| formula | space group | case | functional | remark | result |
|---|---|---|---|---|---|
| silylation channel of the gas-phase MoCl$_{4}$ + Si$_{2}$Cl$_{6}$ reaction leading to Mo(SiCl$_{3}$)Cl$_{3}$ + SiCl$_{4}$ | - | - | ωB97X-D3(BJ) | - | entropy of activation at 298 K and 1 bar relative to the separated reactants on the triplet path -197.0 J/(mol K); ZPE correction to ΔH‡ (triplet surface, relative to separated reactants) 3.3 kJ/mol |
| alpha-MoO$_{3}$ | Pnma | interstitial W atom (W$_{\mathrm{i}}$), in the growth that favours it most, with chemical potentials relative to the elements of -4.62 eV for W | r2SCAN+rVV10 with HSE06 band edges | a lower state may be missing; not checked against measurements | ΔE$_{f}$(q = +4) with the Fermi energy at the VBM -6.06 eV; ΔE$_{f}$(q = +3) with the Fermi energy at the VBM -4.30 eV; ΔE$_{f}$(q = +2) with the Fermi energy at the VBM -1.59 eV; ΔE$_{f}$(q = 0) with the Fermi energy at the VBM 3.67 eV |